Computed values

r²SCAN+rVV10 gives an MFM capacitor at V = 0 (film: Pca21 Hf0.5Zr0.5O2 (001), both electrodes: IrO2 (100) with O termination) (8 cation planes thick, ordered alloy, rutile IrO2 strained to fit the film, abrupt single-domain model, polarization counted from cubic fluorite, with 1 O added for each outermost cation at its top interface, polarized toward the top interface) (remark: not checked against measurements) an out-of-plane strain in the film's middle (relative to the bulk at the same in-plane lattice) of -0.7 % and a mean out-of-plane polar cation-anion offset in the bulk of 0.29 Å.
r²SCAN+rVV10 gives a polar tetragonal (P4mm) BaTiO3(001) slab between the (001) faces of two short-circuited platinum electrodes (N = 17 cation planes, TiO2-terminated, fcc Pt with the film's in-plane lattice constant, sharp-interface single-domain model, Al on all terminal cation sites of the top interface, P oriented from the bottom interface toward the top) (remark: not checked against measurements) an out-of-plane strain in the film's middle (relative to the bulk at the same in-plane lattice) of -0.5 % and a mean out-of-plane polar cation-anion offset in the bulk of 0.14 Å.
r²SCAN+rVV10 predicts that a shorted VN/PbZr0.5Ti0.5O3/VN ferroelectric capacitor (tetragonal P4mm film, all layers (001)-oriented) (17 cation planes thick, ending in PbO, ordered alloy, rock-salt VN strained to fit the film, abrupt single-domain model) (remark: not checked against measurements) has an out-of-plane strain in the film's middle (relative to the bulk at the same in-plane lattice) of 0.4 % and a mean out-of-plane polar cation-anion offset in the bulk of 0.42 Å.